Within r2SCAN ΔSCF on r2SCAN+rVV10 geometries, a surface Ru atom (bonded to H and 9 Ru; 1.2 Å below the adsorbate-free surface's top heavy atom; one of 2 alike) beside reacted SiH3 (split into SiH2 (on O and Ru) and H (on Ru)) on Ru(0001), with a quarter layer of O in hcp hollows (2×2) (coverage 0.99 per nm²) (remark: its lab check passed, but had no case like this; other products may be lower) is found to have a core-level Ru 3d5/2 binding energy (from the Fermi level, calibrated to one measured line) of 279.58 eV, a core-level Ru 3d5/2 binding-energy shift (relative to the substrate's own line) of -0.41 eV, an initial-state part of the Ru 3d5/2 shift (relative to the substrate's own line) of -0.35 eV and a final-state (screening) part of the Ru 3d5/2 shift (relative to the substrate's own line) of -0.06 eV.